Computed values

- Si(100)-2×1 slab with the dangling bond of every dimer atom saturated by one H, reaction Si-H* + SiH3(NSi2H6) → Si-SiH3* + disilazane (ligand exchange on a hydrogen-ended surface), cell area 1.18 nm²: r2SCAN+rVV10 (remark: so low a frequency is only rough) lower bound on the transition state's imaginary frequency 114 cm-1